With DFT-r2SCAN, we obtain for tetragonal Pd₅FeS (#123) a first-neighbor distance r(Pd–S) of 2.47 Å, a first-neighbor distance r(Fe–Pd) of 2.74 Å and a shortest Pd–Pd bond length of 2.74 Å.
Calculations on orthorhombic CoZr₂As (#38) with DFT-r2SCAN yield a first-neighbor distance r(Co–As) of 2.51 Å and a first-neighbor distance r(Zr–Co) of 2.66 Å.
Calculations on hexagonal Ni₃Hf₇ (#186) with DFT-r2SCAN yield a first-neighbor distance r(Hf–Ni) of 2.54 Å.
With DFT-r2SCAN, we obtain for tetragonal IrTcCeSi₂ (#119) a first-neighbor distance r(Ir–Si) of 2.40 Å, a first-neighbor distance r(Tc–Si) of 2.40 Å and a first-neighbor distance r(Ce–Tc) of 3.23 Å.